NaBiSeS (I41md) by LDA (remark: doubtful: the k-points may have missed a band edge, or a crossing of bands) -> hole conductivity effective mass (directional harmonic mean) 0.145 m_e
ordered Sn0.25Ge0.25Si0.5O2 (P1, triclinic) by GGA-PBE (remark: doubtful) -> hole conductivity effective mass (directional harmonic mean) 2.410 m_e
MoO8V2 (P2, monoclinic) by LAK -> hole conductivity effective mass (directional harmonic mean) 1.986 m_e
tetradymite-type Bi2SeTe2 (R-3m, rhombohedral) by r2SCAN+D3(BJ) -> hole conductivity effective mass (directional harmonic mean) 0.180 m_e
C2CaCdO6 (P21/c, monoclinic) by GGA-PBE (remark: doubtful) -> hole conductivity effective mass (directional harmonic mean) 3.318 m_e
LiNaTe4Zn3 (P-43m, cubic) by PW91 -> hole conductivity effective mass (directional harmonic mean) 0.256 m_e
Al4GaN6Y (C2, monoclinic) by r²SCAN -> hole conductivity effective mass (directional harmonic mean) 0.582 m_e
S4Sc2Zn thiospinel by GGA-PBEsol -> hole conductivity effective mass (directional harmonic mean) 0.392 m_e